Calculated properties

Task: estimate the r2SCAN, from the optical spectrum result for Mg₃Hg₂Ga (Pmma).
Answer: Drude plasma frequency 8.66 eV

Task: estimate the r2SCAN, from the optical spectrum result for LiAu₂In (Fm-3m).
Answer: Drude plasma frequency 8.16 eV

Task: estimate the PBEsol, from the optical spectrum result for ScNi (Pm-3m) (wavelength: 555, thickness: 10).
Answer: Drude plasma frequency 6.46 eV

Q: What does r2SCAN, from the optical spectrum give for CaAl₂B₆ (Pbam)?
A: The Drude plasma frequency is 4.72 eV.

Q: What does r2SCAN+rVV10, from the optical spectrum give for Lu4NH4 (P3m1)?
A: The Drude plasma frequency is 2.73 eV.

Task: estimate the r2SCAN, from the optical spectrum result for MoAlB MAB phase.
Answer: Drude plasma frequency 3.13 eV

Task: estimate the r2SCAN, from the optical spectrum result for Pt₂Si₃ (P6₃/mmc).
Answer: Drude plasma frequency 6.06 eV

Q: What does r2SCAN+rVV10, from the optical spectrum give for Tl₂Te₄Br (Cmmm)?
A: The Drude plasma frequency is 6.75 eV.

Q: What does r2SCAN, from the optical spectrum give for SrPtAs (I4₁md)?
A: The Drude plasma frequency is 3.63 eV.

Task: estimate the r2SCAN+rVV10, from the optical spectrum result for NaCaIn₂Se₄ (I-4m2).
Answer: Drude plasma frequency 3.04 eV

Q: What does r2SCAN, from the optical spectrum give for Cs7CdBC57 (Pm) (wavelength: 633, thickness: 10)?
A: The Drude plasma frequency is 2.22 eV.

Task: estimate the r2SCAN, from the optical spectrum result for Y₂Mo₃Sn₄ (P2₁/c).
Answer: Drude plasma frequency 1.52 eV

Task: estimate the r2SCAN, from the optical spectrum result for Li15Cu8Sn6 (Fm-3m).
Answer: Drude plasma frequency 3.92 eV

Task: estimate the r2SCAN, from the optical spectrum result for MgSb (P6₃/mmc).
Answer: Drude plasma frequency 5.94 eV

Task: estimate the r2SCAN, from the optical spectrum result for Ba₂BiSb₂ (Immm).
Answer: Drude plasma frequency 3.67 eV

Q: What does r2SCAN+rVV10, from the optical spectrum give for CsCu2S2 (Imm2)?
A: The Drude plasma frequency is 1.82 eV.

Task: estimate the r2SCAN, from the optical spectrum result for Li₂In₃ (P4/mmm).
Answer: Drude plasma frequency 6.61 eV

Task: estimate the r2SCAN+rVV10, from the optical spectrum result for Cd₆As (P4/mmm).
Answer: Drude plasma frequency 6.87 eV

Q: What does r2SCAN, from the optical spectrum give for Cu₃Te₂ (P4mm)?
A: The Drude plasma frequency is 3.76 eV.

Task: estimate the r2SCAN, from the optical spectrum result for TlNbS₂ (P6₃/mmc).
Answer: Drude plasma frequency 3.98 eV

Q: What does r2SCAN+rVV10, from the optical spectrum give for Tl₃TaSe₂ (P-6m2)?
A: The Drude plasma frequency is 4.45 eV.

Q: What does r2SCAN, from the optical spectrum give for Sc3RuC4 (Immm)?
A: The Drude plasma frequency is 2.96 eV.

Q: What does PBEsol, from the optical spectrum give for Ba₄Mo₅O₁₅ (P4/m) (wavelength: 555, thickness: 200)?
A: The Drude plasma frequency is 4.56 eV.

Q: What does r2SCAN, from the optical spectrum give for TaSeS (P3m1)?
A: The Drude plasma frequency is 4.67 eV.